When hexagonal TaZn3 intermetallic [P-6m2] is calculated with GGA-PBEsol, the density of states within about 0.2 eV of the Fermi energy is 0.530 states/eV per atom, the Fermi-surface average of v_F is 5.239 10⁵ m/s, the G_Hill is 39.23 GPa, the aggregate Young's modulus Y (VRH) is 106.2 GPa, the stiffness matrix element C11 is 162.0 GPa and the stiffness matrix element C12 is 126.6 GPa.

When tetragonal Pd2Co3Pt2Ni intermetallic [I-4m2] is calculated with EAM (force field), the atomic volume is 12.9 Å³/atom.

When orthorhombic MnFePtCo intermetallic [Imm2] is calculated with optB88-vdW, the net magnetic moment μ is 0.00 μ_B/atom.

When tetragonal Mn2Cu9Sb (manganese copper antimonide) [P4/mmm] is calculated with r²SCAN (remark: doubtful: it includes the strain energy of another functional's geometry), the heat of formation is 0.04 eV per atom.